Formula & Symmetry & Case & Functional & Remark & Result \\
\hline
NbW3S7Se & Pm & - & PBE+D3(BJ) & - & density of states N(E) averaged over approximately EF ± 0.4 eV 0.236 states/eV per atom \\
Mo2SSe3 & P-3m1, No. 164 & Nb on the Mo site (NbMo) (next to 3 S and 3 Se), on 1 of 12 sublattice sites & PBE & doubtful & total magnetization of the cell 0.000 μ_B; maximum site-projected spin moment 0.000 μ_B \\